DFT results

With DFT-LDA, we obtain for an atomically thin sheet of GeAs2STe3 (remark: doubtful) a conduction band minimum below the vacuum level of 4.9 eV.
Calculations on ordered BaZr0.5Ti0.5O3 in P4/mmm, no. 123 with DFT-LDA yield a volume of 13 Å^3/atom.